vitreous Al₂O₃, reaction Al-O + HF → Al-F + H-O of one molecule with one Al-O bond, at one 1.85 Å bond picked for a low transition state, with the attacked Al bonded to 5 O, and the leaving O to 3 Al at angles of 92° and 145° to the bond; rev-vdW-DF2 on r2SCAN+rVV10 geometries (remark: the same calculation in r2SCAN+rVV10 missed its lab check on reaction energies; a learned potential made the glass; the search is unsure in glasses with a metal; the attacked bond doesn't fully break); reaction energy (from the free gas and the empty glass, negative if favourable): -0.38 eV
fluorinated β-Ga2O3(010), with 11.6 F per nm², reaction Ga(acac)2* + F* + Hacac(g) → Ga(acac)3* + HF(g) at a top Ga atom (originally bonded to 3 F and 2 O), 1.37 nm² cell; r2SCAN+rVV10 (remark: not checked against measurements; a state may be metastable; crowded by its periodic images; the surface is metastable, as it has a lower form); reaction energy of the ligand's uptake: 0.62 eV
SiMe3(NMe2) adsorbed on hydroxylated bixbyite Y2O3(111), with 3.1 bridging OH per nm², coverage 0.52 per nm², intact; r2SCAN+rVV10 (remark: not checked against measurements); adsorption energy (negative if bound): -0.95 eV
amorphous oxide with a metal composition of In:Ga:Zn = 4:1:1, O atom (bonded to 4 In; 3.24 Å from the defect) at interstitial H (charge +1; as a hydroxyl; nearest metals Ga at 2.5 Å, In at 2.5 Å, In at 2.5 Å, Zn at 2.7 Å and In at 3.3 Å); r2SCAN meta-GGA (remark: not checked against measurements; a learned potential made the glass; without the cell's charged background, about 0.2 eV higher per unit of positive charge; with the core hole its sign may differ); initial-state O 1s binding-energy shift (relative to its element's mean in the defect-free film): -0.07 eV; initial-state O 1s binding-energy shift (relative to the same atom without the defect): 0.06 eV